{"compound": "NbV3Te8", "space_group": "Cm", "method": "r²SCAN+rVV10", "vacuum level difference between the two sides of the monolayer [eV]": 0.04, "layer thickness z_max − z_min from atomic coordinates [Å]": 3.71, "interlayer spacing in the crystal [Å]": 7.02, "minimum interlayer atom–atom distance [Å]": 3.97}
{"compound": "Pb2NbO8Se2Cl", "space_group": "P2_1", "system": "W replacing Nb (WNb)", "method": "HSE06", "remark": "further charges may be stable", "(+1/0) CTL above the VBM [eV]": 2.61, "donor ionization energy (+1/0) [eV]": 0.98}
{"compound": "Sr2SnGe", "space_group": "P21/m", "system": "(100) surface, ending in Ge over Sr", "method": "r2SCAN", "perpendicular relaxation of the outermost germanium atoms away from the slab's central plane [Å]": -0.26}
{"compound": "ferroelectric orthorhombic HfO2", "system": "Li replacing Hf (LiHf)", "method": "HSE06", "remark": "further charges may be stable", "(−1/−3) CTL above the VBM [eV]": 1.72, "(−1/−3) CTL below the CBM [eV]": 4.37}
{"compound": "bixbyite Dy2O3", "system": "Zn in an interstitial position (Zn_i)", "method": "r²SCAN with HSE06 band edges", "unpaired-electron count n_unp at a net charge of +2": 0.00, "unpaired-electron count n_unp at a net charge of 0": 0.00, "unpaired-electron count n_unp at a net charge of -1": 1, "unpaired-electron count n_unp at a net charge of -2": 0.00}
{"compound": "AlLiK2P2", "space_group": "Ibam", "system": "Al-on-Li antisite (AlLi), at the chemical potential limit most favorable to the defect", "method": "r²SCAN with HSE06 band edges", "defect formation enthalpy with the Fermi energy at midgap [eV]": 0.88}
{"compound": "TiBiSbO6(10-12) surface", "space_group": "P-31c", "system": "2 O termination above 2 O and TiSb, from the bulk band edges", "method": "HSE06", "ionization potential [eV]": 7.14}
{"compound": "ZnPd5P(001) surface", "space_group": "P4/mmm", "system": "2 Pd termination above P", "method": "r2SCAN", "work function φ [eV]": 5.03}